First-principles data

At the PBEsol level, a sheet of MoO2 shows an E_vac − E_VBM of 6.66 eV.

At the HSE06 level, a 2D sheet of ordered Sn0.5Ge0.5Sb2Te4 (biaxial strain ε_∥ = +2%) shows an E_vac − E_VBM of 4.98 eV.

At the PBE level, a 2D sheet of GeSb2SeTe3 (uniaxial strain ε_xx = +2%, x ∥ shortest lattice vector) (remark: doubtful) shows an E_vac − E_VBM of 5.79 eV.

At the revPBE level, a sheet of Pb3ICl5 (remark: doubtful) shows an E_vac − E_VBM of 6.82 eV.

According to r2SCAN+rVV10, a 2D sheet of InS (using the InSe cell parameters) has an E_vac − E_VBM of 5.91 eV.

According to r2SCAN, a 2D sheet of Y2Sb4Te9 (using the Bi2Sb4Te9 cell parameters) has an E_vac − E_VBM of 5.40 eV.

According to PBEsol, a 2D sheet of ordered Sn0.5Ge0.5Bi2Te4 (biaxial strain ε_∥ = +3.6%) has an E_vac − E_VBM of 5.16 eV.

At the HSE06@PBE level, a 2D sheet of ordered InSe0.75S0.25 (remark: doubtful) shows an E_vac − E_VBM of 6.42 eV.

According to PBEsol, a 2D sheet of BN (biaxial strain ε_∥ = -0.75%) has an E_vac − E_VBM of 5.86 eV.

At the r2SCAN level, a 2D sheet of Bi2Te3 shows an E_vac − E_VBM of 5.63 eV.

According to HSE06, a 2D sheet of SnSSe (remark: doubtful) has an E_vac − E_VBM of 6.53 eV.

According to HSE06@PBE, a 2D sheet of MoSSe (biaxial strain ε_∥ = +2%) (remark: doubtful) has an E_vac − E_VBM of 6.08 eV.

According to PBE, a 2D sheet of GaTe (biaxial strain ε_∥ = -2.4%) has an E_vac − E_VBM of 5.21 eV.

At the HSE06 level, a 2D sheet of GeS shows an E_vac − E_VBM of 4.80 eV.

According to r2SCAN, a 2D sheet of GeBrI (biaxial strain ε_∥ = +0.5%) (remark: doubtful) has an E_vac − E_VBM of 6.71 eV.

At the PBEsol level, a 2D sheet of ordered Mg0.5Zn0.5Br2 (using the MgCdBr4 cell parameters) shows an E_vac − E_VBM of 7.28 eV.

According to HSE06, a sheet of CaZnCl4 has an E_vac − E_VBM of 8.91 eV.

At the HSE03 level, a 2D sheet of ordered BiInSe0.5Te2.5 (remark: doubtful) shows an E_vac − E_VBM of 5.44 eV.

According to r2SCAN, a 2D sheet of SnSe2 has an E_vac − E_VBM of 6.37 eV.

At the PBEsol level, a 2D sheet of Mo3S4Se2 shows an E_vac − E_VBM of 5.72 eV.

At the HSE06 level, a sheet of CdI2 shows an E_vac − E_VBM of 7.10 eV.

At the PBE level, a 2D sheet of ordered W0.5Mo0.5Se1.5Te0.5 (+1.5% in-plane uniaxial strain perpendicular to the shortest lattice vector) (remark: doubtful) shows an E_vac − E_VBM of 5.31 eV.

At the PBE+SOC level, a 2D sheet of SbNbC2 (remark: doubtful) shows an E_vac − E_VBM of 5.79 eV.

According to r2SCAN, a 2D sheet of VSSe has an E_vac − E_VBM of 6.05 eV.

According to PBEsol, a 2D sheet of SnZrS4 (biaxial strain ε_∥ = +1%) has an E_vac − E_VBM of 6.64 eV.

According to PBE+D3(BJ), a 2D sheet of Bi3SbTe6 has an E_vac − E_VBM of 5.17 eV.

At the PBE level, a 2D sheet of SnSr3O4 (remark: doubtful) shows an E_vac − E_VBM of 3.00 eV.

According to LAK, a sheet of HfSn2S6 has an E_vac − E_VBM of 7.15 eV.

At the LDA level, a 2D sheet of PtSe2 (uniaxially strained in-plane by +4%, normal to a shortest lattice vector, remaining dimensions unchanged) shows an E_vac − E_VBM of 5.83 eV.

According to rev-vdW-DF2, a sheet of SnGeS2 (+1.5% uniaxial strain in its plane, at right angles to a shortest lattice vector, other dimensions held) has an E_vac − E_VBM of 5.10 eV.

At the HSEsol level, a 2D sheet of SnHf3S8 (using the SnPt3S8 cell parameters) shows an E_vac − E_VBM of 6.94 eV.

According to HSE06@PBE, a 2D sheet of ordered W0.5Mo0.5Te2 has an E_vac − E_VBM of 4.86 eV.